DFT results

compound; system; functional; remark; onsite force constant Φ_ii of the barium atom along any direction [eV/Å²]
3C-silicon carbide; Ba incorporated on the C sublattice, charge state +4; HSE06; from a small supercell, whose images affect the defect strongly; 9.8